First-principles data

Calculations on the reaction 1/2 [RhCl(PF3)2]2(g) + 1/4 Si2H6(g) → Rh(s) + 2 PF3(g) + 1/2 SiCl2(g) + 3/4 H2(g) with CCSD(T) with measured sublimation enthalpies yield a reaction enthalpy at 298 K of 0.87 eV.
With ωB97M-V with measured sublimation enthalpies, we obtain for the reaction CoCp(CO)2(g) + 1/2 H2(g) → Co(s) + CpH(g) + 2 CO(g) (remark: this method missed its lab check) a reaction enthalpy at 298 K of -0.13 eV.
With ωB97M-V with measured sublimation enthalpies and rev-vdW-DF2's formation energy of the solid, we obtain for the reaction RuH2(PF3)4(gas) + 6 Al(C2H5)3(gas) ⟶ RuAl6(solid) + 4 PF3(gas) + 18 C2H4(gas) + 10 H2(gas) (remark: this method missed its lab check) a reaction enthalpy at 298 K of 14.99 eV.
Calculations on the reaction Nb(N(CH3)2)5(g) + 2 SiHCl3(g) → NbSi2(s) + 5 CH3NCH2(g) + 1/2 H2(g) + 6 HCl(g) with ωB97M-V with measured sublimation enthalpies and rev-vdW-DF2's formation energy of the solid (remark: this method missed its lab check) yield a reaction enthalpy at 298 K of 7.99 eV.
With ωB97M-V with measured sublimation enthalpies and rev-vdW-DF2's formation energy of the solid, we obtain for the reaction Ir(CH2CHCH2)(CO)3(g) + AlI3(g) + 1/2 H2(g) → IrAl(s) + CH3CHCH2(g) + 3 CO(g) + 3/2 I2(g) (remark: this method missed its lab check) a reaction enthalpy at 298 K of 1.74 eV.
Calculations on the reaction 2 Ir(CH2CHCH2)(CO)3(g) + 9 Al(CH3)3(g) → Ir2Al9(s) + 33/2 C2H2(g) + 6 CO(g) + 29 H2(g) with CCSD(T) with measured sublimation enthalpies and rev-vdW-DF2's formation energy of the solid yield a reaction enthalpy at 298 K of 40.18 eV.
With ωB97M(2) with measured sublimation enthalpies and rev-vdW-DF2's formation energy of the solid, we obtain for the reaction Co(EtCp)2(g) + Al(C2H5)3(g) → CoAl(s) + 2 cyclo[C(CHCH3)CHCHCHCH](g) + 2 C2H4(g) + C2H6(g) + 3/2 H2(g) (remark: the same calculation in ωB97M-V missed its lab check) a reaction enthalpy at 298 K of 3.15 eV.
Calculations on the reaction Ti(N(CH3)2)3Cp(g) + 3 SiH3Cl(g) → TiSi2(s) + SiHCl3(g) + 3 CH3NCH2(g) + 5/2 C2H4(g) + 3 H2(g) with CCSD(T) with measured sublimation enthalpies and rev-vdW-DF2's formation energy of the solid yield a reaction enthalpy at 298 K of 3.08 eV.
Calculations on the reaction MoCl5(g) + 2 SiHCl3(g) + 9/2 H2(g) → MoSi2(s) + 11 HCl(g) with ωB97M(2) with measured sublimation enthalpies and rev-vdW-DF2's formation energy of the solid (remark: the same calculation in ωB97M-V missed its lab check) yield a reaction enthalpy at 298 K of 2.32 eV.
Calculations on the reaction 2 CoCp(CO)2(g) + 5 Al(CH3)3(g) + 15/2 H2(g) → Co2Al5(s) + 2 CH3CHCH2(g) + 2 C2H4(g) + 4 CO(g) + 10 CH3(g) + 5 CH4(g) with ωB97M-V with measured sublimation enthalpies and rev-vdW-DF2's formation energy of the solid (remark: this method missed its lab check) yield a reaction enthalpy at 298 K of 10.10 eV.
Calculations on the reaction MoO2I2(g) + 3 BH3(g) → Mo(s) + BHI2(g) + 2 BH2OH(g) + H2(g) with CCSD(T) with measured sublimation enthalpies yield a reaction enthalpy at 298 K of -4.44 eV.
With ωB97M(2) with measured sublimation enthalpies and rev-vdW-DF2's formation energy of the solid, we obtain for the reaction Pt(MeCp)(CH3)3(g) + SiH4(g) → PtSi(s) + cyclo[C(CH2)CHCHCHCH](g) + 3/2 C2H4(g) + 4 H2(g) (remark: the same calculation in ωB97M-V missed its lab check) a reaction enthalpy at 298 K of -0.06 eV.